{"compound": "HfZrPtSe6", "space_group": "P3m1", "system": "ε_biax = +0.5% in the (0001) plane", "method": "optPBE-vdW", "theoretical band gap [eV]": 0.23}